Calculated properties

1. Sr2CuF6 (Cmce), at 300 K: r2SCAN Λ_median of heat-carrying phonons 14 nm, median vg (heat carriers) 2.4 km s⁻¹, median phonon lifetime (heat-carrying modes) 4.8 ps
2. Bi2Ge3Te6 (R3m), at 300 K: r2SCAN+rVV10 (remark: metallic, and in good metals electrons carry most of the heat; the lattice part leaves out scattering by electrons, so may be too high) phonon thermal conductivity 1.4 W/m-K, lattice thermal conductivity without isotope scattering 1.4 W/m-K, lattice thermal conductivity at a grain size of 100 nm 1.2 W/m-K, thermal diffusivity α (lattice only) 1.0 mm²/s, isochoric volumetric heat capacity 1.33 MJ/(m³ K), heat-capacity-weighted anharmonic phonon linewidth as a percentage of frequency 1.9
3. HgK2O2 (I4/mmm): HSE06 optical dielectric constant 2.85, refractive index n 1.69, optical anisotropy Δn 0.208, reflectivity below the band gap 0.065, high-frequency polarizability α∞ 9.65 Å³ per formula unit
4. As2Pd3S8 (P-3m1), at 300 K: r2SCAN+rVV10 50% thermal conductivity accumulation frequency 28 1/cm, 90% thermal conductivity accumulation frequency 117 1/cm
5. tetragonal Na3PS4 (P-421c), holes: r2SCAN + SOC Seebeck coefficient S at T = 600 K and doping concentration 1e+18 cm⁻³ 711 μV/K, Seebeck coefficient S at T = 600 K and doping concentration 1e+19 cm⁻³ 513 μV/K, Seebeck coefficient S at T = 600 K and doping concentration 1e+20 cm⁻³ 318 μV/K, Seebeck coefficient S at T = 600 K and doping concentration 1e+21 cm⁻³ 142 μV/K
6. ordered HgSe0.8S0.2 (R3m), free carriers (electrons): HSE06 + SOC Seebeck coefficient S at T = 900 K and doping concentration 1e+18 cm⁻³ -75 μV/K, Seebeck coefficient S at T = 900 K and doping concentration 1e+19 cm⁻³ -88 μV/K
7. H3O8P2Rb3 (C2/m): r2SCAN (remark: has imaginary modes) phonon ω_min (imaginary modes negative) -874 1/cm, phonon cutoff frequency 1508 1/cm, maximum longitudinal phonon frequency at the Gamma point 1508 1/cm
8. monocalcium ferrite (Pnma): r2SCAN+U heat of formation -2.19 eV/atom; vs observed: formation enthalpy -1476.5 kJ/mol, or -2.1862 eV/atom (298 K)